Within r²SCAN+rVV10, AgTeSe [P3̄m1] is found to have a theoretical energy gap of 0.0 eV.
Within DFT-HSE06, Ca₂PbF₆ [Immm] is found to have a formation enthalpy of -3.5 eV atom⁻¹.
Ta2O5 [C2/c] was studied in DFT-r2SCAN, where its optical dielectric constant equals 4.83, its minimum optical vibrational frequency equals 27 cm-1, its maximum refractive index n over all polarization directions equals 2.24 and its maximum principal value of the tantalum Born effective charge tensor equals 9.57 e. Experimentally, Ta2O5 (phase not stated) has an electronic permittivity of 4.84 (from refractive index squared).
Within DFT-r2SCAN, AgTaO₃ [Pmmm] is found to have a theoretical energy gap of 1.9 eV.